Computed values

When amorphous Sb41Te31Se28 (at.%) is calculated with r2SCAN+rVV10 (remark: a learned potential made the glass; this method failed its lab check; its conductivities tend to be low), the Allen-Feldman thermal conductivity (100 K) is 0.163 W/(m K), the Allen-Feldman thermal conductivity (150 K) is 0.171 W/(m K), the Allen-Feldman thermal conductivity (200 K) is 0.174 W/(m K), the Allen-Feldman thermal conductivity (250 K) is 0.176 W/(m K), the Allen-Feldman thermal conductivity (400 K) is 0.178 W/(m K) and the Allen-Feldman thermal conductivity (500 K) is 0.178 W/(m K). When amorphous ZnO–GeO2–SiO2–In2O3 (43.8 mol% ZnO, 31.2 mol% GeO2, 20.8 mol% SiO2, 4.2 mol% In2O3) is calculated with r2SCAN+rVV10 (remark: a learned potential made the glass; this method failed its lab check; its conductivities tend to be low), the Allen-Feldman thermal conductivity (100 K) is 0.400 W/(m K), the Allen-Feldman thermal conductivity (150 K) is 0.509 W/(m K), the Allen-Feldman thermal conductivity (200 K) is 0.577 W/(m K), the Allen-Feldman thermal conductivity (250 K) is 0.622 W/(m K), the Allen-Feldman thermal conductivity (400 K) is 0.695 W/(m K) and the Allen-Feldman thermal conductivity (500 K) is 0.718 W/(m K). When amorphous Ge40Te60 is calculated with r2SCAN+rVV10 (remark: a learned potential made the glass; this method failed its lab check; its conductivities tend to be low), the Allen-Feldman thermal conductivity (600 K) is 0.157 W/(m K). When amorphous C60B40 (ρ = 2.356 g/cm³) is calculated with r2SCAN+rVV10 (remark: a learned potential made the glass; this method failed its lab check; its conductivities tend to be low), the Allen-Feldman thermal conductivity (600 K) is 2.51 W/(m K). We ran r2SCAN+rVV10 on amorphous SnO2–ZnO–Ga2O3–In2O3 (52 mol% SnO2, 32.4 mol% ZnO, 11 mol% Ga2O3, 4.6 mol% In2O3) (remark: a learned potential made the glass; this method failed its lab check; its conductivities tend to be low) and found that its Allen-Feldman thermal conductivity (100 K) is 0.443 W/(m K), its Allen-Feldman thermal conductivity (150 K) is 0.587 W/(m K), its Allen-Feldman thermal conductivity (200 K) is 0.686 W/(m K), its Allen-Feldman thermal conductivity (250 K) is 0.754 W/(m K), its Allen-Feldman thermal conductivity (400 K) is 0.861 W/(m K) and its Allen-Feldman thermal conductivity (500 K) is 0.893 W/(m K). We ran r2SCAN+rVV10 on amorphous Al80Sc12La8 oxide (remark: a learned potential made the glass; this method failed its lab check; its conductivities tend to be low) and found that its Allen-Feldman thermal conductivity (600 K) is 1.48 W/(m K). When amorphous Ga2O3-In2O3 (molar ratio 68:32) is calculated with r2SCAN+rVV10 (remark: a learned potential made the glass; this method failed its lab check; its conductivities tend to be low), the Allen-Feldman thermal conductivity (100 K) is 0.459 W/(m K), the Allen-Feldman thermal conductivity (150 K) is 0.604 W/(m K), the Allen-Feldman thermal conductivity (200 K) is 0.701 W/(m K), the Allen-Feldman thermal conductivity (250 K) is 0.769 W/(m K), the Allen-Feldman thermal conductivity (400 K) is 0.874 W/(m K) and the Allen-Feldman thermal conductivity (500 K) is 0.906 W/(m K). We ran r2SCAN+rVV10 on amorphous SiO2–K2O (93 mol% SiO2, 7 mol% K2O) (remark: a learned potential made the glass; this method failed its lab check; its conductivities tend to be low) and found that its Allen-Feldman thermal conductivity (600 K) is 0.970 W/(m K). We ran r2SCAN+rVV10 on amorphous ZnO–MgO–GeO2 (74 mol% ZnO, 15 mol% MgO, 11 mol% GeO2) (remark: a learned potential made the glass; this method failed its lab check; its conductivities tend to be low) and found that its Allen-Feldman thermal conductivity (600 K) is 0.835 W/(m K). We ran r2SCAN+rVV10 on amorphous Ge40As22Se38 (at.%) (remark: a learned potential made the glass; this method failed its lab check; its conductivities tend to be low) and found that its Allen-Feldman thermal conductivity (100 K) is 0.177 W/(m K), its Allen-Feldman thermal conductivity (150 K) is 0.191 W/(m K), its Allen-Feldman thermal conductivity (200 K) is 0.196 W/(m K), its Allen-Feldman thermal conductivity (250 K) is 0.199 W/(m K), its Allen-Feldman thermal conductivity (400 K) is 0.203 W/(m K) and its Allen-Feldman thermal conductivity (500 K) is 0.203 W/(m K). When amorphous Ge36As30Te34 (at.%) is calculated with r2SCAN+rVV10 (remark: a learned potential made the glass; this method failed its lab check; its conductivities tend to be low), the Allen-Feldman thermal conductivity (600 K) is 0.164 W/(m K). When amorphous Si56N44 (ρ = 2.608 g/cm³) is calculated with r2SCAN+rVV10 (remark: a learned potential made the glass; this method failed its lab check; its conductivities tend to be low), the Allen-Feldman thermal conductivity (100 K) is 0.443 W/(m K), the Allen-Feldman thermal conductivity (150 K) is 0.669 W/(m K), the Allen-Feldman thermal conductivity (200 K) is 0.827 W/(m K), the Allen-Feldman thermal conductivity (250 K) is 0.936 W/(m K), the Allen-Feldman thermal conductivity (400 K) is 1.11 W/(m K) and the Allen-Feldman thermal conductivity (500 K) is 1.16 W/(m K).